{"formula": "YAgTe2", "sg": "P-421m, no. 113", "xc": "HSE", "theoretical least direct gap [eV]": 1.48}